{"formula": "YBiO3", "sg": "P4/nmm", "case": "bands: hse06, direction: fastest, kelvin: 300, field: 300, length: 50", "xc": "ensemble Monte Carlo (on r2SCAN's valleys corrected by HSE06)", "remark": "with imaginary phonons left out, still rising where the simulation ends", "maximum drift velocity of electrons [10⁷ cm/s]": 2.14}
{"formula": "AuK2AsS4", "sg": "#11", "xc": "r2SCAN+rVV10", "volume [Å³/atom]": 26.2}
{"formula": "Rb3In3BiSb2", "sg": "P4/nmm", "xc": "r2SCAN+rVV10", "energy of formation [eV/atom]": -0.42}
{"formula": "Ni2H", "sg": "#58", "lab value": "NiH0.5 (alloy): formation enthalpy = -0.0152 eV/atom (298 K, calorimetry)", "xc": "DFT-r2SCAN", "energy of formation [eV/atom]": 0.04}
{"formula": "Al2BeC2", "sg": "#122", "case": "carriers: electrons", "xc": "a thermal average over PBEsol's bands (fitted to HSE06's)", "electrons' conductivity mass on HSE06's bands [mₑ]": 0.282}
{"formula": "SbOCl", "sg": "#14", "xc": "r2SCAN+rVV10", "bulk modulus [GPa]": 21}
{"formula": "Ti4Sc7N12", "sg": "#2", "xc": "DFT-PBEsol", "energy of formation [eV/atom]": -1.90}
{"formula": "chalcopyrite BeSiN2", "sg": "#122", "case": "temperature: 300, bands: hse06, carriers: holes, doping: 19", "xc": "phonons at Γ and the response to a field (r2SCAN)", "static permittivity, as AMSET was given it": 8.3, "polar phonon's effective energy [meV]": 124}
{"formula": "CdCa3O4", "sg": "#166", "xc": "DFT-r2SCAN", "calculated least direct gap [eV]": 3.34}
{"formula": "Ge4Si5O18", "sg": "#5", "xc": "r2SCAN, of the electrons alone, at long wavelengths", "birefringence": 0.011, "refractive index": 1.619}
{"formula": "NbBiO4", "sg": "#2", "xc": "DFT-r2SCAN", "bulk modulus [GPa]": 88}
{"formula": "Ga2InPt3", "sg": "#191", "case": "spin-orbit: if heavy", "xc": "Ziman's formula (on r2SCAN's electron-phonon coupling, with PBEsol's spin-orbit correction)", "rise of the phonon-limited resistivity with temperature at 300 K in r2SCAN, with any correction for spin-orbit coupling [% per K]": 0.342}
{"formula": "Hf3Co", "sg": "Cmcm", "xc": "DFT-r2SCAN", "calculated band gap [eV]": 0.00}
{"formula": "V2TiB4", "sg": "#71", "xc": "DFT-r2SCAN", "phonon-limited resistivity at 300 K [μΩ cm]": 11.0}
{"formula": "Ca3Ag4I10", "sg": "P-1", "case": "(101) surface", "xc": "DFT-r2SCAN", "surface energy [J/m2]": 0.15}
{"formula": "Sc2SnSe4", "sg": "Cmcm", "xc": "r2SCAN+rVV10", "shear modulus [GPa]": 29, "Young's modulus [GPa]": 74}
{"formula": "Ag3MgSc4", "sg": "#47", "xc": "DFT-r2SCAN", "phonon-limited resistivity at 300 K [μΩ cm]": 38.5}
{"formula": "orthorhombic W3Y2O12", "xc": "DFT-r2SCAN", "volume [Å³/atom]": 21.1}
{"formula": "BeZn2MgO4", "sg": "#121", "xc": "DFT-r2SCAN", "electronic permittivity": 3.50, "lowest optical vibration at Γ [cm⁻¹]": 171, "highest vibration at Γ, with the longitudinal shift [cm⁻¹]": 805, "mean frequency of the polar vibrations [cm⁻¹]": 411}
{"formula": "(1-11) Ga9As8N surface", "sg": "#1", "xc": "r2SCAN+rVV10", "remark": "may be polar", "surface energy [J/m2]": 1.00}
{"formula": "Sm2O3", "sg": "C2/m", "case": "temperature: 300", "xc": "Boltzmann equation in PET-OMat, on a structure that the potential relaxed and DFT didn't", "mean width of the phonons, as a share of their frequency, at 300 K by the Boltzmann equation in a learned potential [%]": 15.55}
{"formula": "GaAl6", "sg": "Pbcm", "xc": "DFT-r2SCAN", "energy of formation [eV/atom]": 0.13}
{"formula": "B1 NbC", "xc": "DFT-r2SCAN", "spin polarisation of the current, negative for the minority spin [%]": 0.00, "lowest plasma frequency of any direction [eV]": 7.71, "highest plasma frequency of any direction [eV]": 7.71, "resistivity times mean free path [10⁻¹⁶ Ω m²]": 7.1, "resistivity times mean free path, along the best axis [10⁻¹⁶ Ω m²]": 7.1, "resistivity times mean free path, along the worst axis [10⁻¹⁶ Ω m²]": 7.1}
{"formula": "Sn2GaTa5", "sg": "#140", "xc": "DFT-r2SCAN", "energy of formation [eV/atom]": -0.13}